With r2SCAN+U, we obtain for the (101) surface of AgFe(SO4)2 (C2/m) (ending in O over O and 2 O, from the bulk band edges) an electron affinity of 6.00 eV.

With DFT-HSE06, we obtain for F on N's site next to Zn on Ga's site in wurtzite GaN (P63mc) a net spin moment (charge +1) of 0 μB and a net spin moment (charge -1) of 0 μB.

Calculations on fluorine on the oxygen site in monoclinic Li6Ho(BO3)3 (P2_1/c) (Wyckoff position 4e (0.41, 0.55, 0.32), at the chemical potential limit most favorable to the defect) with r2SCAN with HSE06 band edges yield a formation energy with Fermi level at valence band top (charge +1) of -2.25 eV, a formation energy with Fermi level at valence band top (charge 0) of 2.79 eV and a formation energy with Fermi level at valence band top (charge -1) of 7.56 eV.

Calculations on the (010) facet of monoclinic Cu2HgSiTeS3 (Cm) (outermost layer CuS, subsurface HgSiTeS) with DFT-r2SCAN yield a tensile surface stress averaged over directions of 0.0 N/m.